[HSE06 hybrid DFT] AlN, Be-S pair (Be_Al–S_N), charge +1, spin 1/2, about Cs symmetry, nucleus: S with 1 Be at 2.04 Å and 3 Al at 2.21 to 2.30 Å, part of the defect, 3.11 Å from the atom with the most spin: quadrupole coupling eQVzz/h of ³³S = -2.39 MHz, field-gradient asymmetry η = 0.89, net spin on the atom (in its Voronoi cell) = 0.035 electrons, net s spin on the atom (in its PAW sphere) = 0.002 electrons, net p spin on the atom (in its PAW sphere) = 0.025 electrons, net d spin on the atom (in its PAW sphere) = 0.001 electrons